Simulation summary

Crystal & System & Theory & WBO for the Zr–phenolic O bond of the ligand & Bond order (Wiberg) between Zr and the ligand carbonyl O & Zr–hydroxido Wiberg BO & Smallest Wiberg bond order among the Zr–OH2 bonds & Maximum Zr–OH₂ Wiberg bond index \\
\hline
aqueous [Zr(C6H5O3)(OH)(H2O)4]²⁺ & pentagonal bipyramidal, singlet, ligand bound by 1 carbonyl O and 1 phenolic O; ligand, in any protonation state: maltolate & ωB97M-V/SMD//B3LYP-D4 with no outer waters & 0.62 & 0.49 & 1.07 & 0.32 & 0.37 \\